When Lu3Pt3In2Sn [Amm2] is calculated with PET-OMAD-S (machine-learned potential), the elastic Debye temperature is 215.8 K.